Calculated properties

At the rVV10 level, 1T-NbTe2 in P-3m1 (+2.25% uniaxial strain along [11-20], other dimensions held) shows a lowest optical phonon at the zone centre (negative if imaginary) of 101.9 cm⁻¹.

At the DFT (PBEsol) level, InGaPAs in No. 156 (-0.8% biaxial strain in the (10-10) plane) shows a lowest optical phonon at the zone centre (negative if imaginary) of 32.60 cm⁻¹.

At the MACE-MPA-0 (machine-learned potential) level, the Ti-Pt-Cu-In compound Ti2PtCuIn2 in No. 187 shows a lowest optical phonon at the zone centre (negative if imaginary) of 41.33 cm⁻¹.

According to PET-MAD-S 1.6 (machine-learned potential), CsLiHfBr4Cl2 in No. 5 has a lowest optical phonon at the zone centre (negative if imaginary) of 26.59 cm⁻¹.